Calculated properties

## glassy Te₀.₅₆₁Si₀.₁₆Se₀.₁₄₉Ga₀.₁₃
r2SCAN+D3 results
remark: a learned potential made the glass
calculated bandgap energy with band tails omitted: 1.263 eV

## glassy Te₀.₆₇₂Si₀.₂Se₀.₁₂₈
HSE06 results
remark: a learned potential made the glass
calculated bandgap energy with band tails omitted: 1.638 eV

## amorphous Ge14As10Se76
r2SCAN+D3 results
remark: a learned potential made the glass
calculated bandgap energy with band tails omitted: 1.727 eV

## glassy S₀.₈₂Si₀.₁₈
HSE06 results
remark: a learned potential made the glass
calculated bandgap energy with band tails omitted: 3.535 eV

## amorphous As40Si7Se32.3Te20.7
HSE06 results
remark: a learned potential made the glass
calculated bandgap energy with band tails omitted: 1.877 eV

## glassy Te₀.₈₄Ge₀.₁₆
HSE06 results
remark: a learned potential made the glass
calculated bandgap energy with band tails omitted: 1.182 eV

## amorphous As39Si8Se35S18
HSE06 results
remark: a learned potential made the glass
calculated bandgap energy with band tails omitted: 2.372 eV

## glassy Te₀.₄₃₇As₀.₃₅S₀.₁₂₃Si₀.₀₉
HSE06 results
remark: a learned potential made the glass
calculated bandgap energy with band tails omitted: 1.569 eV

## glassy As₀.₄₇Se₀.₂₅₆Te₀.₁₆₄Ge₀.₁₁
HSE06 results
remark: a learned potential made the glass
calculated bandgap energy with band tails omitted: 1.765 eV

## amorphous Si18Se82
HSE06 results
remark: a learned potential made the glass
calculated bandgap energy with band tails omitted: 2.542 eV

## glassy Te₀.₃₄₈S₀.₃₂₂Si₀.₁₃Ge₀.₁Sb₀.₁
HSE06 results
remark: a learned potential made the glass
calculated bandgap energy with band tails omitted: 1.890 eV

## glassy Se₀.₆₄Ge₀.₃Si₀.₀₆
HSE06 results
remark: a learned potential made the glass
calculated bandgap energy with band tails omitted: 2.226 eV

## glassy Se₀.₆₃₈S₀.₂₁₂Ge₀.₁₅
HSE06 results
remark: a learned potential made the glass
calculated bandgap energy with band tails omitted: 2.497 eV

## amorphous Ge35Ga10Si8Te47
r2SCAN+D3 results
remark: a learned potential made the glass
calculated bandgap energy with band tails omitted: 1.109 eV

## glassy Se₀.₅₉Ge₀.₃₂Ga₀.₀₉
HSE06 results
remark: a learned potential made the glass
calculated bandgap energy with band tails omitted: 2.114 eV

## glassy Se₀.₅₅As₀.₃₇Sb₀.₀₈
HSE06 results
remark: a learned potential made the glass
calculated bandgap energy with band tails omitted: 2.017 eV